DFT results

compound	space group	case	method	electronic density of states near the Fermi level (within about 0.2 eV) [states/eV per atom]	E_strain [meV atom⁻¹]	σ (uniaxial, tension positive) [GPa]
AgBrCl	P2_1/m, No. 11	uniaxial ε_[010] = +2%, ε_⊥ = 0	rVV10	0.732	2.037	1.149